KAs (space group P2₁2₁2₁) by DFT (r2SCAN) → κph,a (300 K, r2SCAN BTE) 1.01 W/mK, lattice thermal conductivity along the b axis at 300 K (BTE, r2SCAN) 0.56 W/mK, c-axis lattice thermal conductivity at 300 K from the Boltzmann transport equation with r2SCAN 0.61 W/mK, κ-weighted median phonon MFP (r2SCAN, BTE, 300 K) 9.7 nm, average lattice thermal conductivity κL at 300 K without isotope scattering (Boltzmann transport equation, r2SCAN) 0.73 W/mK, fractional four-phonon contribution to the inverse lifetime of heat-carrying phonons at 300 K from Boltzmann transport theory at the r2SCAN level 9.8 %
LiBeAs (space group P4/nmm) by hybrid DFT (HSE06) → E_form -0.57 eV/atom
Zr3PtC (space group Cmcm), temperature: 300, mass of: C, mass: 1.0 by Boltzmann equation in r2SCAN, with C's mass set to 1 → r²SCAN BTE mode-averaged phonon linewidth normalized by frequency at 300 K with mass substitution on one element 0.93 %, coherence fraction κC/(κP + κC) at 300 K from r2SCAN BTE calculations with one element's mass modified 1.98 %, four-phonon scattering fraction for heat-carrying modes at 300 K from the Boltzmann transport equation with r2SCAN and an altered atomic mass for one element 3.5 %, κ-weighted median phonon MFP at 300 K with mass substitution on one element (Boltzmann transport, r2SCAN meta-GGA) 61.9 nm
SnSbTe3 (space group R3m) by r2SCAN+rVV10 → B0 32 GPa